Computed values

[r²SCAN] amorphous In-Ga-Zn-O (In:Ga:Zn = 5:1:3), Zn atom (bonded to 4 O; 2.40 Å from the defect) at interstitial H (charge +1; as a hydroxyl; nearest metals Zn at 2.3 Å, Zn at 2.4 Å, Zn at 2.6 Å, In at 2.8 Å and Zn at 3.0 Å) (remark: not checked against measurements; a learned potential made the glass; without the cell's charged background, about 0.2 eV higher per unit of positive charge; with the core hole its sign may differ): initial-state zinc 1s core-electron binding energy minus its mean value in the film without defects = -0.03 eV, Zn 1s binding energy shift in the initial-state approximation, relative to the same atom without the defect = 0.38 eV